Calculated properties

When an ordered monolayer of the phosphonic acid C7H9O3P (R-PO(OH)2 → RPO3H* + ½ H2, R = benzyl) on clean Ta(110) single-crystal surface (5.21 molecules per nm², 2 per cell) is calculated with BEEF-vdW on rev-vdW-DF2 geometries (remark: this kind of calculation missed its lab check; such changes were mostly too negative), the overlayer-induced change in work function ΔW is -2.49 eV.